Simulation summary

| Formula | Case | Functional | Remark | Axial component of the bond's Cartesian interatomic force constant [eV/Å²] |
|---|---|---|---|---|
| bare Ir(111) | band of the symmetric C-H stretch of CH2 bonded to C and Ir (one mode per cell) at the reacting site after the step ZnEt* → Zn* + Et* (earlier: ZnEt2 dissociates at its bond to Et), 1.0 nm² cell | r2SCAN+rVV10 | noisy force constants; the product may have lower forms | 29.3 |